DFT results

| Formula | Space group | Case | Theory | Remark | Substitution energy [eV] |
|---|---|---|---|---|---|
| Ga₂GeO₅ | Pnnm | P_O (site 2 of 4), sublattice concentration 1/20 | optB86b-vdW | doubtful: it includes the strain energy of another functional's geometry | 5.53 |
| SbGaSe₂Te | - | I_Se (2-fold site) in a sheet, sublattice concentration 1/8 | PBEsol | - | -0.09 |